compound & case & functional & N-O distance (breaking bond) [Å] & N-O Mayer bond order (breaking bond) & Nb-O distance (forming bond) [Å] & Nb-O Mayer bond order (forming bond) \\
\hline
transition state of the gas-phase oxygen transfer NbHCp2 + N2O → NbH(O)Cp2 + N2 & reaction path with spin multiplicity 3 & ωB97X-D3(BJ) & 1.56 & 0.69 & 2.07 & 0.74 \\